Simulation summary

We ran ωB97X-D3(BJ) on gaseous Pd(NH2)(hfac)⁻ (doublet, anion of: amido(hexafluoroacetylacetonato)palladium) and found that its R_Pd–N is 2.004 Å, its shortest Pd–O bond length (central atom to ligand) is 2.178 Å, its longest Pd(center)–O(ligand) distance is 2.386 Å, its minimum N-Pd-O angle is 112 degrees, its maximum N-Pd-O angle is 166 degrees and its O-Pd-O bond angle is 82 degrees.
We ran RPBE ΔSCF on r²SCAN+rVV10 geometries on a surface Rh atom (bonded to 9 Rh, and to O of the adsorbate; 0.1 Å above the adsorbate-free surface's top heavy atom; one of 3 alike) beside the adsorbed product of the step OMe* → O* + CH3* (earlier: OMe is adsorbed alone) on clean (111) surface of rhodium (adsorbate coverage of 1.01 per nm²) (remark: the product may have lower forms) and found that its Rh 3d5/2 binding energy (referenced to the Fermi level, calibrated to one measured line) is 307.08 eV and its ΔE$_B$(Rh 3d5/2) relative to the substrate line is -0.14 eV.
We ran RPBE//rev-vdW-DF2 on CH₃CNC(CH₂)CH₂(a) → CH₂C(CH₂)NCCH₂(a) + H(a) on CoSi₂(110)-Co/Si (remark: not checked against measurements; the surface itself rearranges) and found that its Δ$_r$E for separately adsorbed species is 0.33 eV.
When Ca on Hf's site next to W on Hf's site in monoclinic HfO2 [P21/c] (charge -1, spin 1/2, about C1 symmetry, nucleus: O with 1 W at 1.90 Å, 1 Hf at 2.07 Å and 1 Ca at 2.38 Å, 1.9 Å from the atom with the most spin) is calculated with r²SCAN on HSE06 geometries (remark: the sign means little, as η is near 1), the C$_Q$(¹⁷O) is -2.90 MHz.
We ran ωB97M-V//r²SCAN+rVV10 with a CCSD(T) cluster correction on the ligand transfer F* + SiCl3(CH3) → Cl* + SiFCl2(CH3), which hands Cl to a top Si atom (originally bonded to 3 O and 1 F) on amorphous SiO$_2$ (4.1 F nm⁻²) (cell area 1.45 nm²) (remark: r2SCAN+rVV10 missed its lab check on barriers; one patch of a glass that a learned potential made; the surface is metastable, as it has a lower form) and found that its ΔE‡ relative to the adsorbed state is 2.18 eV, its transition-state energy relative to the separated reactants is 1.65 eV, its reverse barrier from the adsorbed products is 1.88 eV and its E$_a$,overall (largest rise from any state to a later one, incl. desorption) is 2.18 eV.
When the cleavage of the Si–N bond in the silicon nitride model cluster Si(NH$_2$)$_2$(OH)-NH$_2$ by aqueous OH⁻ in the presence of N(CH$_3$)$_4$⁺ (3 extra explicit H2O, [preassociated etchant] = 1 M, associative mechanism) is calculated with ωB97M-V/SMD//B3LYP-D4 (remark: this method missed its lab check; the change with temperature is unreliable; ωB97M-V's Si-N barriers are far below those from measured etch rates), the maximum Gibbs energy rise from the reactants or any minimum to a later transition state at 80 °C is 71.8 kJ/mol and the log10 of the reaction rate per bond in 1/s from the Eyring equation at 80 °C with the preassociated etchant complex at 1 M is 2.3.
When the reaction CH3OH* → CH2OH* + H* on Ir(211) precovered with 1.8 CH2CHCH2 per nm² (1.09 nm² cell) is calculated with rev-vdW-DF2 (remark: not checked against measurements), the Δ$_r$E for separately adsorbed species is -0.78 eV.
We ran rev-vdW-DF2 on an ordered monolayer of the phosphonic acid C6H7O3P (R-PO(OH)2 → RPO3H* + ½ H2, R = phenyl) on (111) face of bare nickel (packing density 3.21 molecules/nm², 1 per supercell) (remark: not checked against measurements) and found that its energy change per molecule on reaction of the gas with the uncoated surface (negative if energy is released) is -1.73 eV, its reaction energy per unit area relative to the uncoated surface and gas-phase molecules (negative = favorable) is -5.5 eV/nm² and its work function of the unfunctionalized surface is 5.37 eV.
When the Mo_Ti defect 0.4 Å beneath the Si/Ti-terminated (210) surface of TiSi (unit-cell axes b < c < a) is calculated with RPBE on rescaled rev-vdW-DF2 geometries (remark: the same calculation in rev-vdW-DF2 missed its lab check on pure metals), the Mo_Ti defect formation energy with chemical potentials from solid Mo and solid Ti is 0.66 eV and the segregation energy ΔE$_{seg}$ referenced to a like site 5.1 Å beneath the surface (negative values favour this site) is -0.21 eV.
We ran rev-vdW-DF2 on the band of the rock of GeH3 bonded to Si (mixed with the motion of the slab's own bonds; 4 modes per cell) at the reacting site after the step Ge2H6(g) → GeH3* + GeH3* (at two top atoms that face each other across a trough (bare Si and bare Si)) on H/Si(110) (H-capped everywhere but the reacting site) (simulation cell of 1.3 nm²) (remark: not checked against measurements; the product may have lower forms; less sure, as it couples to atoms that were held) and found that its infrared intensity I$_⊥$ (per cell, field perpendicular to the surface plane) is 1.7 km/mol.
We ran DD-r²SCAN on Be on Ga's site next to a vacancy of As in CuAu-I ordered InGaAs2 [P-4m2] (an ordered alloy, in its lowest form at each charge) (remark: not checked against measurements) and found that its relaxation volume of the defect with charge 0 is -21.6 Å^3, its rate of change of formation energy with (001) in-plane biaxial tensile strain at charge 0 is 125 meV/%, its min ∂E$_{form}$/∂ε for uniaxial stress along tetragonal [100], tension positive, minimum taken over orientations, charge state q = 0 is -18 meV/% and its upper limit over orientations of the formation energy vs. tensile strain slope, [100] uniaxial stress in the tetragonal setting, charge 0 is 140 meV/%.
We ran r²SCAN with semicore states on an O atom (bonded to 2 In and 2 Zn at 2.09 to 2.26 Å) in a-InGaZnO (In:Ga:Zn = 5:1:6) (defect-free, melt-quenched sample 5) (remark: such values missed their lab check; a learned potential made the glass) and found that its ¹⁷O C_Q is 4.54 MHz.
We ran r2SCAN on ZnTe (F-43m) with I replacing 1.56% of the Te atoms (2.8×10²⁰ cm⁻³) (periodic neutral dopants, pristine r2SCAN+rVV10 cell) (remark: the same calculation in HSE06 missed its lab check) and found that its spin–orbit coupling (SOC) correction to the optical mass for rigid-band filling of the pure host to the same electron density is 1 %.
When a single Au adatom on Au(111) under 3% of biaxial tension is calculated with PBEsol (remark: not checked against measurements), the lowest hopping diffusion barrier is 0.177 eV.
When gaseous CuCp(N2) (name: (cyclopentadienyl)(dinitrogen)copper) is calculated with CCSD(T)//ωB97X-D3(BJ) (remark: not checked against measurements), the vertical IP is 7.83 eV.
When an O atom (bonded to 3 Ga; 2.90 Å from the defect) at an O vacancy (charge +2; the missing O was bonded to 3 Ga; nearest metals Ga at 1.9 Å, Ga at 2.6 Å, Ga at 2.8 Å, Ga at 3.0 Å and Ga at 3.0 Å) in a-Ga-Zn-O (cation ratio Ga:Zn = 5:1) is calculated with LAK on r²SCAN geometries (remark: such values missed their lab check; a learned potential made the glass; includes a lasting rearrangement of the glass), the ¹⁷O C_Q is 5.43 MHz.